Simulation summary

We ran RPBE ΔSCF on r2SCAN+rVV10 geometries on a surface Co atom (bonded to 9 Co, and to Zr of the adsorbate; 0.2 Å below the adsorbate-free surface's top heavy atom) beside intact adsorbed ZrCl4 on pristine Co(0001) (coverage = 1.19/nm2) (remark: its lab check passed, but had no case like this; its calibration, in a metal, may not carry over; about the mean of a spin-split line) and found that its Co 2p3/2 binding energy (referenced to the Fermi level, calibrated to one measured line) is 778.39 eV.
When Ru_{Ge} in ordered GeSe0.75S0.25 (space group #2) (ordered alloy, Wyckoff 2i, site coordination 1 S + 2 Se, d_avg = 2.53 Å) is calculated with r2SCAN+rVV10 (remark: this charge state isn't settled), the distance between Ru and its nearest neighbor Ge in the -2 charge state is 2.38 angstrom and the Ru displacement from the ideal lattice site, charge state -2 is 0.91 angstrom.